Computed values

Compound & Functional & Energy referenced to the starting point [eV] \\
\hline
Si: the Si(001) surface with 1 B, 1 P, 1 Si and 1 H added, structure bdd94b & PBEsol & -2.18 \\